Calculated properties

HSE predicts that mercury zinc selenide (Hg3ZnSe4) (I-42m) has a computed band gap of 0.37 eV.

HSE predicts that the intermetallic CaPtGa2 (001) surface (Cmcm) (3.5 Å thin film) has a computed band gap of 0.00 eV.

HSE predicts that the (110) surface of Hf4PdCu (P4/mmm) (4.5 Å film) has a computed band gap of 0.00 eV.

vdW-DF3-opt2 gives the intermetallic MoRu6Al5 (001) surface (Immm) (12.7 Å thin film) a computed band gap of 0.00 eV.

HSE gives the (11-20) surface of RhPd (P3m1) (8.1 Å film) a computed band gap of 0.00 eV.

HSE predicts that the (10-11) surface of Ir4Rh (R-3m) (9.3 Å film) has a computed band gap of 0.00 eV.

GGA-PBEsol predicts that the ZnCdBa2O2S2 (11-20) surface (P3m1) (8.2 Å thin film) has a computed band gap of 2.29 eV.

DFT-LDA predicts that intermetallic Cu6Ru6NbIr3 (P3m1) has a computed band gap of 0.00 eV.

r²SCAN predicts that magnesium titanium indium nitride (MgTi4InN2) (P-6m2) has a computed band gap of 0.00 eV.

HSE predicts that a (110)-oriented surface of rubidium potassium phosphide (RbK2P) (Fm-3m) (11.2 Å thin film) has a computed band gap of 0.71 eV.

HSE predicts that Mg4BC (P3m1) has a computed band gap of 0.00 eV.

HISS predicts that the (110) surface of Zr4FeGa (P4/mcc) (9.1 Å film) has a computed band gap of 0.00 eV.

r2SCAN+rVV10 predicts that MoOI4 (P1) has a computed band gap of 0.00 eV.

MS-PBEl gives Pd3TeS2 (R32) a computed band gap of 0.00 eV.

HSE03 gives BiSbSSeTe (Pm) a computed band gap of 0.49 eV.

HSE predicts that intermetallic RhNi3 (Pm-3m) has a computed band gap of 0.00 eV.